Calculated properties

bilayer with WTeSe on top of zirconium nitride bromide
functional: r2SCAN+rVV10
E_b: 15.3 meV/Å^2
separation between the two sheets: 3.55 angstrom
interfacial dipole step ΔV: 0.0773 eV

bilayer with tungsten disulfide on top of tin disulfide
functional: r2SCAN+rVV10
E_b: 15.0 meV/Å^2
separation between the two sheets: 3.41 angstrom
interfacial dipole step ΔV: 0.00948 eV

bilayer with antimonene on top of In2Se3-up
functional: r2SCAN+rVV10
remark: unreliable, as it has next to no gap
E_b: 13.6 meV/Å^2
separation between the two sheets: 3.52 angstrom
interfacial dipole step ΔV: -0.600 eV

bilayer with WTeSe on top of WSSe
functional: r2SCAN+rVV10
E_b: 17.7 meV/Å^2
separation between the two sheets: 3.54 angstrom
interfacial dipole step ΔV: 0.0334 eV